Formula; Space group; Case; Functional; Remark; Result
substitutional Si on the Al site at the Al3Sc(111)/Ti(0001) coincidence interface; -; energetically preferred site, coverage of one solute per 0.87 nm², surface cells matched 1:4, misorientation 0°, Ti in-plane strains -1.6% and -1.6%; r²SCAN; "an idealized interface, with no sites tried inside the Ti; a lower structure may exist; a lower, rearranged form isn't counted"; "shortest Si-Ti distance from the solute 2.69 Å; shortest Si-Al distance from the solute 2.71 Å; shortest Si-Sc distance from the solute 2.83 Å; Voronoi volume of the Si solute 16.6 Å³"
gas-phase reaction Pb(OH)2 → Pb(OH) + OH; -; -; a collision-limit estimate on PBE0-D3(BJ); not checked against measurements; "log10 of an upper bound on the high-pressure rate constant in s⁻¹ (200 °C) -17.8; log10 of an upper bound on the high-pressure rate constant in s⁻¹ (300 °C) -11.7; log10 of an upper bound on the high-pressure rate constant in s⁻¹ (400 °C) -7.4"
cubic diamond (C); -; copper on a lattice site, charge +1, spin 1, about C3v symmetry, nucleus: Cu with 7 C at 1.79 to 2.48 Å, part of the defect and with the most spin; DD-PBE0 on HSE06 geometries; not checked against measurements; quadrupole coupling eQVzz/h of ⁶³Cu -90.7 MHz
p(2×1)-O/Mo(110) (0.5 ML, threefold hollow); -; S atom (bonded to H and C, and to 2 Mo of the surface) of intact adsorbed EtSH, coverage 0.89 × 10¹⁴ cm⁻²; PBEsol ΔSCF on r2SCAN+rVV10 geometries; "its lab check passed, but had no case like this; at best metastable, as a reacted form is lower"; core-level S 2p3/2 binding energy (from the Fermi level, calibrated to one measured line) 163.89 eV
S substituting for Al at the Σ11 (113)[1-10] symmetric tilt grain boundary in L12 Al3Sc; -; one solute atom per 1.11 nm²; RPBE; not checked against measurements; segregation energy from a substitutional site in bulk Al3Sc (negative if bound) (most stable site) -0.86 eV
a-In–Ga–Zn–O with cation ratio In:Ga:Zn = 1:1:2; -; In atom (bonded to 6 O at 2.06 to 2.30 Å), defect-free, melt-quenched sample 1; LAK on r2SCAN geometries; "such values missed their lab check, which had only other elements; a learned potential made the glass; the sign means little, as η is near 1"; quadrupole coupling C_Q of ¹¹⁵In 182 MHz
gas-phase dissociative ionization e⁻ + WOCl4(SMe2) → WCl4(SMe2)⁺ + O + 2 e⁻; -; -; PBE0-D3(BJ)//ωB97X-D3(BJ); not checked against measurements; thermochemical threshold energy at 0 K 12.95 eV
AlNi; Pm-3m, no. 221; random vacancies on the Al sublattice, 11.8 defects per 100 lattice sites, i.e. 24% of the Al sublattice; r2SCAN on PBEsol geometries; "many defects may have changed form on relaxing; not fully relaxed"; density of states at the Fermi level 0.52 states/(eV atom)
antipolar o-HfO2 (211) film (Pbca, freestanding, 5 cation layers thick); -; orientation given for a 10.0 × 5.2 × 5.0 Å bulk cell, each surface carrying 4 adsorbed H2O per 89 Å²; r2SCAN+rVV10; "not checked against measurements; sensitive to the arrangement of H; the k-mesh can miss a band edge"; "electron affinity (from the bulk band edge, face with the higher vacuum level) 1.90 eV; electron affinity (from the bulk band edge, face with the lower vacuum level) 1.70 eV"
surface obtained by adding 4.6 F atoms per nm² to bare Cu(111); -; recoil ejection of CuF from the surface, kick along the outward normal to the group CuF as a whole with ligands that it shared with its neighbours, which has 9 Cu-Cu and 2 F-Cu bonds to the surface and whose Cu lies 1.45 Å below the highest atom, 0.66 nm² cell at 0 K; RPBE on r2SCAN geometries; the same calculation in r2SCAN missed its lab check on differences between elements' cohesive energies; frozen-atom removal energy (to take neutral CuF far away with every atom frozen) 3.55 eV
a parallel bilayer of H-MoTe2 sliding from AbA BcB to AbA CaC stacking; -; at -1% biaxial strain, sites lettered from the bottom, anions in capitals; rev-vdW-DF2; not checked against measurements; "lattice constant (fixed at the lone layer's with this strain) 3.488 Å; change in the electrostatic potential step (vacuum above minus below) 105.1 mV; switchable 2D polarization (half the magnitude of the change in the vertical dipole per area) 0.465 pC/m; 2D elastic constant C11 of one layer 95.8 N/m; 2D elastic constant C12 of one layer 20.5 N/m"
bare C54-TiSi2(001); -; reaction Si(nPr)(OMe)3 → Si(nPr)(OMe)2* + OMe* (Si(nPr)(OMe)3 = trimethoxy(propyl)silane), 1.57 nm² cell; r2SCAN+rVV10; the slab has a lower form; "Bader charge of the reacting Ti atom at the transition state 1.44 e; Bader charge of the reacting Si atom at the transition state 2.25 e; Bader charge of the reacting O atom at the transition state -1.25 e"
uncovered (0001) face of ruthenium; -; "C atom (bonded to H and 2 C, and to Ru of the surface; one of 2 alike) of intact adsorbed Mo(C6H6)2, coverage 0.99 × 10¹⁴ cm⁻²"; RPBE ΔSCF on r2SCAN+rVV10 geometries; "its lab check passed, but had no case like this; partly dissociated, with a bond stretched by over 18%; at best metastable, as a reacted form is lower"; core-level C 1s binding energy (from the Fermi level, calibrated to one measured line) 284.41 eV
gaseous Pt(PF3)2; -; name: bis(trifluorophosphine)platinum; binary-encounter-Bethe (BEB) theory on Hartree-Fock orbitals with an ωB97M-V threshold; "not checked against measurements; Hartree-Fock's electronic state may differ from DFT's"; "total electron-impact ionization cross section at 70 eV 15.1 Å²; total electron-impact ionization cross section at 100 eV 15.8 Å²; total electron-impact ionization cross section at 200 eV 14.0 Å²; total electron-impact ionization cross section at 500 eV 9.03 Å²; total electron-impact ionization cross section at 1000 eV 5.70 Å²"
product complex of the gas-phase reaction Hf(CH3)2Cp2 + Si(NH2)4 → Hf(NHSi(NH2)3)(CH3)2Cp + CpH; -; "singlet; second reactant: a molecular model of an amino group; surface modeled: silicon nitride"; PW6B95-D3(BJ)//ωB97X-D3(BJ); not checked against measurements; enthalpy at 298 K relative to the separated reactants 23.9 kJ/mol
InGaZnO4 (amorphous, quench rate = 270 K/ps); -; "O atom (bonded to 3 In and 1 Zn; 2.63 Å from the defect) at interstitial H (charge -1; as H on metal; nearest metals In at 1.9 Å, In at 1.9 Å, Zn at 2.9 Å, Ga at 3.1 Å and Zn at 3.7 Å)"; r²SCAN; "such values missed their lab check; a learned potential made the glass; usually not the lowest form at this charge"; "quadrupole coupling C_Q of ¹⁷O -1.88 MHz; field-gradient asymmetry η 0.48"
oxygen vacancy (V_O) close to the interface between amorphous HfO2 and amorphous In2O3; -; at a depth of 0.5 Å in amorphous In2O3 from interface 2, with 1 Hf and 2 In nearest neighbors; HISS; "one site in one model; shallow levels aren't counted; a nearby site is lower; a lower state of another sort isn't counted; a lower structure may be missing"; stable charge across the gap of amorphous In2O3 2 e
gas-phase dissociative electron attachment e⁻ + HfCp(OH)3 → Hf(OH)3 + Cp⁻; -; -; r2SCAN-D4//ωB97X-D3(BJ); not checked against measurements; thermochemical threshold energy at 0 K 2.27 eV
gaseous Ti(NH2); -; name: amidotitanium; binary-encounter-Bethe (BEB) theory on Hartree-Fock orbitals with an ωB97M-V threshold; "not checked against measurements; Hartree-Fock's electronic state may differ from DFT's"; "total electron-impact ionization cross section at 8 eV 0.719 Å²; total electron-impact ionization cross section at 10 eV 1.42 Å²; total electron-impact ionization cross section at 12 eV 2.27 Å²; total electron-impact ionization cross section at 15 eV 3.38 Å²; total electron-impact ionization cross section at 20 eV 4.87 Å²; total electron-impact ionization cross section at 30 eV 6.47 Å²"
Ni(tmeda)Cl2 adsorbed on Si-terminated NiSi2(111); -; tmeda: tetramethylethylenediamine; RPBE//rev-vdW-DF2; "the same calculation in rev-vdW-DF2 missed its lab check; may be bound too weakly, as this method favours another spin; some starts fell apart, so it may be short-lived"; "adsorption energy (negative if bound) -0.21 eV; formation energy (against Ni(s), CH4(g), NH3(g), HCl(g) and H2(g)) 6.62 eV"
metal-insulator-metal stack of monoclinic (001) HfO2 with (111) TiN electrodes; -; "O atom (bonded to 3 Hf at 2.03 to 2.57 Å and 1 Ti at 2.16 Å; 2.4 Å into the monoclinic HfO2(001) from the electrode's outer plane) in a stack"; r2SCAN ΔSCF; "atoms' shifts narrowly missed their lab check; one small model of the interface; the shift's zero is unsure by a few tenths of an eV"; core-level O 1s binding-energy shift (relative to the mean line 3 to 5.5 Å from the metal in the monoclinic HfO2(001)) -0.68 eV
AlAs; F-43m; in shear on (111) along [11-2], other stresses relaxed; r²SCAN; "not checked against measurements; another distortion may set in much earlier"; engineering shear strain at the peak stress 42 %
amorphous SiO2; -; reaction Si-O + H2O → Si-OH + H-O of one molecule with one Si-O bond, at one 1.63 Å bond picked as typical, with the attacked Si bonded to 4 O, and the leaving O to 2 Si at an angle of 142° to the bond; r2SCAN+rVV10; "this method missed its lab check on reaction energies; a learned potential made the glass"; "free energy of reaction (each gas at 1 bar, 25 °C) 0.85 eV; free energy of reaction (each gas at 1 bar, 400 °C) 1.45 eV; free energy of reaction (each gas at 1 bar, 900 °C) 2.21 eV"
OH-terminated amorphous Ta2O5 (4.7 groups/nm²) with Mo(CO)5* from Mo(CO)6 adsorption (CO given off as the byproduct); -; reaction Mo(CO)5* + H2 → Mo(CO)4(H2)* + CO, 1.27 nm² surface unit cell; r2SCAN+rVV10; "not checked against measurements; one patch of a glass that a learned potential made; the adsorbed and transition states count from slightly different forms of the surface; the ligand could probably leave far faster unaided; the reference surface relaxed to a lower form; the saddle may be that of another motion; the slab has a lower form"; activation barrier (from the adsorbed state) 1.07 eV